Experimentally, unstrained BeTe (zinc blende, F-43m) has a smallest direct gap of 4.1 eV (300 K, optical reflection). Calculations on wurtzite beryllium telluride [P6_3mc, #186] (+1.5% (11-20) biaxial strain) with WC yield a calculated lowest direct bandgap of 2.692 eV.
With HISS, we obtain for CuGa2Ni2RuV2 [C222, #21] (remark: doubtful: it relaxed to a cell whose proportions differ from the given one's by over 8%) a frequency of the lowest Γ-point optical mode (negative values denote imaginary frequencies) of 89.06 1/cm.
Calculations on BiNa3S4 [I-43m, #217] (same cell size and shape as Na3SbS4) with HSE06 hybrid DFT yield a calculated lowest direct bandgap of 1.974 eV.
With DFT-LDA, we obtain for Ca2GeSe3 [P-3m1, #164] a calculated lowest direct bandgap of 1.434 eV.
Calculations on Be4S3Te [Pm, #6] with rVV10 yield a harmonic mean of the directional hole effective masses of 0.375 mₑ, a polycrystalline shear modulus in the Voigt-Reuss-Hill approximation of 19.68 GPa, an aggregate Young's modulus Y (VRH) of 49.82 GPa, a highest Γ-point phonon frequency of the simulation cell of 616.1 1/cm, a mixing energy relative to BeTe and BeS in the R-3m structure of 48.99 meV/atom and a VRH Poisson's ratio of 0.266.
With HSE06 hybrid DFT, we obtain for Mg4HgSeTe4 [I-4] a density of 4.546 g/cc, a mean distance to the closest neighbouring atom of 2.700 Å, a lattice parameter a of 10.08 Å, a cell parameter along the c axis of 6.382 Å and a mean distance d_avg of the 4 nearest atoms from the Mg site of 2.746 Å.
With Stillinger-Weber (force field), we obtain for CdHgZn2Te4 [Cm] (+1% uniaxial strain along [100]) a frequency of the lowest Γ-point optical mode (negative values denote imaginary frequencies) of 47.47 1/cm.
With r2SCAN meta-GGA, we obtain for wurtzite beryllium sulphide (+2% (0001) biaxial strain, out-of-plane dimension fixed) a calculated lowest direct bandgap of 5.443 eV.
With MACE-MPA-0 (machine-learned potential), we obtain for Ba2MnO6Te [Fm-3m, #225] (-0.75% (001) biaxial strain) (remark: not the ground state) a frequency of the lowest Γ-point optical mode (negative values denote imaginary frequencies) of 96.99 1/cm.
With r2SCAN meta-GGA, we obtain for NbPtSn2Te8 [P2/m, #10] an average DOS within approximately ±0.4 eV of the Fermi level of 0.504 states/eV per atom.
Calculations on CaLi2Na2P2 [R-3m, #166] with r²SCAN+D3(BJ)-ATM yield a mean atomic volume of 19.1 Å^3/atom.
With DFT-LDA, we obtain for Mo2S2Se4Sn [P3m1, #156] a mean atomic volume of 20.7 Å^3/atom.